Computed values

formula	space group	functional	result
Sr3SnCl8 (strontium tin chloride)	I4/mmm	r2SCAN+rVV10	formation energy -2.48 eV/atom
LuU2N2Se3	I4/mmm	HSE06	calculated E_gap 0.00 eV